{"compound": "HF-adsorbed a-HfO₂ (10.0 HF/nm², initially bare surface)", "system": "surface unit cell of 1.20 nm²", "method": "r2SCAN+rVV10", "remark": "a rebuilt layer, which a real surface needn't reach; one patch of a glass that a learned potential made", "avg. Bader partial charge, added F on 1 Hf [e]": -0.75, "average F–Hf bond length of added F bonded to 1 Hf [Å]": 2.012}
{"compound": "AlN(10-10), with one OH on each top Al and one H on each top N, after adsorbing 1.1 HCl per nm²", "system": "surface unit cell of 0.93 nm²", "method": "r2SCAN+rVV10", "remark": "the starting surface has a lower form", "avg. Bader partial charge, added H on 1 O [e]": 0.63, "average H–O bond length of added H bonded to 1 O [Å]": 0.983}
{"compound": "H-terminated Si(111) (one H per top Si atom) with 0.9 HCl per nm² adsorbed", "system": "surface unit cell of 1.15 nm²", "method": "r2SCAN+rVV10", "remark": "a rebuilt layer, which a real surface needn't reach", "avg. Bader partial charge, added Cl on 1 Si [e]": -0.78, "average Cl–Si bond length of added Cl bonded to 1 Si [Å]": 2.089}
{"compound": "initially bare Al(111), after adsorbing 21.8 O per nm²", "system": "0.83 nm² cell", "method": "r2SCAN+rVV10", "remark": "a rebuilt layer, which a real surface needn't reach", "avg. Bader partial charge, added O on 3 Al [e]": -1.73, "average O–Al bond length of added O bonded to 3 Al [Å]": 1.794}
{"compound": "β-Si₃N₄(0001) terminated by 6.0 NH₂ and 6.0 NH per nm², after substitution of 0.7 NH₂ per nm² by Cl", "system": "surface unit cell of 1.50 nm²", "method": "r2SCAN+rVV10", "avg. Bader partial charge, added Cl on 1 Si [e]": -0.81, "average Cl–Si bond length of added Cl bonded to 1 Si [Å]": 2.107}
{"compound": "fluorinated monoclinic-phase ZrO₂(001), 7.5 bridging F per nm², after adsorbing 0.9 HF per nm²", "system": "surface unit cell of 1.07 nm²", "method": "r2SCAN+rVV10", "avg. Bader partial charge, added F on 1 Zr [e]": -0.70, "average F–Zr bond length of added F bonded to 1 Zr [Å]": 1.930}
{"compound": "hydroxylated β-Ga₂O₃(010) (initially 5.8 terminal and 5.8 bridging OH/nm²) with 8.7 OH/nm² replaced by Br", "system": "surface unit cell of 1.37 nm²", "method": "r2SCAN+rVV10", "remark": "a rebuilt layer, which a real surface needn't reach", "avg. Bader partial charge, added Br on 1 Ga [e]": -0.51, "average Br–Ga bond length of added Br bonded to 1 Ga [Å]": 2.294}
{"compound": "α-Al₂O₃(0001) bearing 15.3 bridging OH groups per nm², after uptake of 4.4 HCl per nm²", "system": "surface unit cell of 1.37 nm²", "method": "r2SCAN+rVV10", "avg. Bader partial charge, added H on 1 Cl [e]": 0.41, "average H–Cl bond length of added H bonded to 1 Cl [Å]": 1.359}
{"compound": "initially bare wurtzite ZnO(10-10), after adsorbing 6.0 HF per nm²", "system": "1.34 nm² cell", "method": "r2SCAN+rVV10", "remark": "a rebuilt layer, which a real surface needn't reach", "avg. Bader partial charge, added H on 1 O [e]": 0.65, "average H–O bond length of added H bonded to 1 O [Å]": 0.984}